DFT results

ScNb3C2P2 (P3m1); DFT-r2SCAN; average volume per atom: 14 Å^3/atom